First-principles data

tetragonal MgMnSn4 (I4/mcm) was studied in r2SCAN meta-GGA, where its manganese 3d occupation number per atom equals 5.7, its normalized first moment of the occupied Mn 3d projected density of states about EF equals -2.81 eV, its tin 5s occupation number per atom equals 1.6, its normalized first moment of the occupied Sn 5s projected density of states about EF equals -6.95 eV, its tin 5p occupation number per atom equals 2.8 and its normalized first moment of the occupied Sn 5p projected density of states about EF equals -3.07 eV. SrCuS2 (Cmcm) was studied in r2SCAN meta-GGA, where its first-neighbor distance r(Cu–S) equals 2.22 Å and its first-neighbor distance r(Sr–S) equals 3.00 Å. Within r2SCAN+rVV10, FrZnBr3 (C2/m) is found to have a zinc 3d occupation number per atom of 10, a mean energy of the filled zinc 3d states measured from the valence band edge of -5.43 eV, a bromine 4p occupation number per atom of 5.7 and a mean energy of the filled bromine 4p states measured from the valence band edge of -1.22 eV. Sc4Ru3Ir (I4/mmm) was studied in r2SCAN meta-GGA, where its bare conduction-electron plasma energy Ep equals 6.93 eV, its lowest unscreened intraband plasma energy over electric-field directions equals 6.72 eV, its position of the lowest plasmon resonance equals 11.45 eV, its percentage of solar radiation absorbed by an opaque slab equals 40 %, its luminous transmittance T_lum for a 10 nm thin film equals 34 % and its width of the photon-energy range with hyperbolic dispersion equals 0.00 eV. ferroelectric RbH2PO4 (Fdd2) was studied in r2SCAN meta-GGA, where its E_hull equals 0.0 meV per atom, its E_coh equals 4.48 eV atom⁻¹ and its theoretical density equals 2.85 g/cc. In experiments on RbH2PO4 (I-42d), the density is 2.858 g/cm³ (298 K). Within r2SCAN meta-GGA, monoclinic Mo4NbW (C2/m) is found to have a calculated Eg (with SOC) of 0.00 eV. Within r2SCAN+rVV10 shifted to the HSE06 gap, delta-CaO3Te is found to have a refractive index at 589 nm for light polarized along a of 1.94, a refractive index along the b axis at 589 nm of 1.89 and a refractive index n in the crystallographic c direction at λ = 589 nm of 1.86. tetragonal Co2GaZr5 (I4/mcm) was studied in r2SCAN meta-GGA, where its average QTAIM atomic volume of Zr equals 16.8 Å3, its average QTAIM atomic volume of Co equals 20.5 Å3 and its average QTAIM atomic volume of Ga equals 26.0 Å3. LaYS2F2 (P4mm) was studied in r2SCAN meta-GGA, where its first-neighbor distance r(Y–F) equals 2.49 Å, its first-neighbor distance r(La–F) equals 2.55 Å and its first-neighbor distance r(Y–S) equals 2.82 Å. In2Se5 (C2/c) was studied in r2SCAN+rVV10, where its ΔEf equals -0.5 eV atom⁻¹. Within r2SCAN meta-GGA, Na2CeNpS4 (P2/m) is found to have an E_hull of 0.0 meV per atom, an E_coh of 4.80 eV atom⁻¹, a theoretical density of 4.67 g/cc and an E_form (SOC) of -1.987 eV atom⁻¹. Within r2SCAN meta-GGA, orthorhombic CdLi6Tl5 (Immm) is found to have a ρλ along the worst axis of 11.3 ×10⁻¹⁶ Ω m². Within r2SCAN meta-GGA, Au4InP10 (R3m) is found to have a gold 5d occupation number per atom of 9.6, a normalized first moment of the occupied Au 5d projected density of states about EF of -4.53 eV, an indium 5s occupation number per atom of 1.2, a normalized first moment of the occupied In 5s projected density of states about EF of -5.79 eV, an indium 5p occupation number per atom of 2.0 and a normalized first moment of the occupied In 5p projected density of states about EF of -3.94 eV. Within r2SCAN meta-GGA, triclinic Ca2[B3O3(OH)6](OH)·3H2O (P-1) is found to have a shear elastic modulus of 30.2 GPa, a Young's modulus of elasticity of 76.1 GPa, a Poisson's ratio of 0.26, a theoretical density of 2.25 g/cc, a bulk modulus (K) of 52.1 GPa and a universal anisotropy index (5G_V/GR + KV/KR − 6) of 0.55. NiCuAl (P63/mmc) was studied in r2SCAN meta-GGA, where its reflectivity for light of wavelength 450 nm equals 47 %, its reflectivity for light of wavelength 550 nm equals 48 %, its reflectivity for light of wavelength 633 nm equals 47 % and its reflectivity for light of wavelength 650 nm equals 50 %. Within r2SCAN meta-GGA, monoclinic Pd4SnTi (C2/m) is found to have a bulk modulus K of 165 GPa.